Cl4 O2 Pu1 Tl2 in C2/m, No. 12 | r²SCAN+U | Vzz(Cl) -5.88 ×10²¹ V/m² | Cl quadrupolar asymmetry parameter ηQ 0.66 | magnitude of the Cl quadrupole coupling constant 11.6 MHz | highest nuclear quadrupole resonance frequency of chlorine 6.20 MHz
Al1 La2 Ni3 Si4 in P-4m2, No. 115 | r2SCAN meta-GGA | heat of formation -0.77 eV/atom
Au2 Pt1 Zn7 in P3m1, No. 156 | r2SCAN meta-GGA | ⟨V_Bader⟩(Pt) 21.7 Å^3 | ⟨V_Bader⟩(Au) 24.0 Å^3 | ⟨V_Bader⟩(Zn) 13.7 Å^3
C16H28Co2N2O22P4 in P-1 | r²SCAN+rVV10 | Vzz(N) 2.00 ×10²¹ V/m² | N quadrupolar asymmetry parameter ηQ 0.35 | magnitude of the N quadrupole coupling constant 0.990 MHz | highest nuclear quadrupole resonance frequency of nitrogen 0.830 MHz | Vzz(Co) 9.71 ×10²¹ V/m² | Co quadrupolar asymmetry parameter ηQ 0.72
CoNiPt in P21/m | r2SCAN meta-GGA | magnetization 0.97 T | spin polarization P at the Fermi energy -70 %
Ca2BeGe2O7 in P-421m | r²SCAN shifted to the HSE06 gap | zero-frequency electronic refractive index 1.73 | high-frequency dielectric constant ε∞ 3.01 | RI at 589 nm 1.75 | long-wavelength Δn 0.045 | Δn at 589 nm 0.046 | Abbe number (νd) 53
Ir1 O6 Rb1 Sb1 in P312, No. 149 | r2SCAN meta-GGA | separation of the two highest valence bands in the VBM spin channel 0.10 eV
Ag1 Gd1 Pb1 S3 in C2/m, No. 12 | r2SCAN meta-GGA | separation of the two highest valence bands in the VBM spin channel 0.19 eV
In2 Nb1 Pd9 in P4/mmm, No. 123 | r2SCAN meta-GGA | average interband ε₂ between 800 and 2500 nm 42
Cd1 Cl1 F1 in R-3m, No. 166 | r²SCAN+rVV10 | 4d orbital population per Cd atom (occupied states) 10 | centroid of the occupied Cd 4d PDOS (E_VBM = 0) -5.93 eV | 3p orbital population per Cl atom (occupied states) 5.6 | centroid of the occupied Cl 3p PDOS (E_VBM = 0) -1.07 eV | 2p orbital population per F atom (occupied states) 5.8 | centroid of the occupied F 2p PDOS (E_VBM = 0) -2.79 eV
Ge3 Ir4 Sr2 Ta1 in P-4m2, No. 115 | r2SCAN meta-GGA | B0 130 GPa
Ba3 Ga1 O9 Sn2 in P-3m1, No. 164 | HSE06 hybrid DFT | calculated bandgap Eg for a single spin orientation 3.22 eV
Hf2 Sb3 Zn1 in P-4m2, No. 115 | r2SCAN meta-GGA | wavelength at the reflectance minimum 550 nm | minimum reflectance of the dip 40 %
Ce1 Sc1 Se3 in Cmcm, No. 63 | r2SCAN meta-GGA | heat of formation -2.12 eV/atom
Co1 Fe1 S4 in P2/m, No. 10 | r2SCAN meta-GGA | Vzz(Co) 3.63 ×10²¹ V/m² | Co quadrupolar asymmetry parameter ηQ 0.80 | magnitude of the Co quadrupole coupling constant 36.9 MHz | highest nuclear quadrupole resonance frequency of cobalt 7.37 MHz | Vzz(Fe) -1.55 ×10²¹ V/m² | Fe quadrupolar asymmetry parameter ηQ 0.86
Co1 In1 Pd1 Zr1 in F-43m, No. 216 | r2SCAN meta-GGA | Re(ε) at 633 nm 7.0 | ε″(633 nm) 16
ScRhGa2 in Cmcm | r2SCAN meta-GGA | ⟨V_Bader⟩(Sc) 11.4 Å^3 | ⟨V_Bader⟩(Rh) 21.4 Å^3 | ⟨V_Bader⟩(Ga) 16.6 Å^3
PuCdSb2 in P4/nmm | r²SCAN+rVV10 | abs(m_spin) on Pu (SOC) 5.05 Bohr magnetons
B1 Hf2 Ni2 Rh4 in I4/mmm, No. 139 | r2SCAN meta-GGA | logarithmic derivative of the magnetic moment with respect to volume 2.36 | B 230 GPa
C6H6I2N2O in P-1, No. 2 | r²SCAN+rVV10 | first-order pressure coefficient of the electronic gap -38.9 meV/GPa | calculated derivative of the band gap with respect to ln V 0.48 eV | calculated volume deformation potential of the minimum direct band gap 0.68 eV | B 12.4 GPa
Cs3NaPu2O9 in P-3m1 | r²SCAN shifted to the HSE06 gap | ordinary refractive index at 589 nm 2.38 | index of refraction for c-polarized light (589 nm) 2.37
Ba3 S5 V1 in Pnma, No. 62 | r²SCAN+rVV10 | b-axis hole effective mass 3.6 m₀ | hole mass parallel to the c-axis 3.8 m₀
Au1 Cu1 Pt2 Sc4 in R-3m, No. 166 | r2SCAN meta-GGA | reflectance at 450 nm 21 % | reflectance at 550 nm 37 % | reflectance at 633 nm 55 % | reflectance at 650 nm 58 %
ErMn6Ge6 in P6/mmm | r2SCAN meta-GGA | B0 135 GPa
Ba1 Ce1 I1 O2 in Cmcm, No. 63 | HSE06 hybrid DFT | max. abs. magnetic moment per Ce atom (within atomic spheres) 0.92 Bohr magnetons
Am1 C2 Li1 N4 in P21/m, No. 11 | r2SCAN meta-GGA | on-site magnetic moment m_Am 5.61 Bohr magnetons
Ca2GaBiSb in Pmmn | r²SCAN+rVV10 | volume 28.5 Å3/atom
Au1 Rh2 Sc4 in R-3m, No. 166 | r2SCAN meta-GGA | bandwidth of hyperbolic dispersion 0.00 eV | average interband ε₂ between 800 and 2500 nm 31
O6 Rb1 V1 W1 in P312, No. 149 | r²SCAN + SOC | spin splitting of the valence band 0.00 meV | valence-band spin-splitting coefficient α 0.10 eV Å | spin splitting ΔCB 78 meV
rocksalt PrP | r²SCAN+rVV10 | Re(ε) at 633 nm 6.7 | ε″(633 nm) 8.8
GeSiTe3 in P-31m | r²SCAN+rVV10 | modulus of elasticity in shear 13.0 GPa | elastic modulus 34.2 GPa | Poisson ratio 0.32 | density 5.54 g cm⁻³ | B 27.8 GPa | universal anisotropy factor AU 2.7
Bi1 Pd7 Sb2 in I4/mmm, No. 139 | r2SCAN meta-GGA | volume 18.5 Å3/atom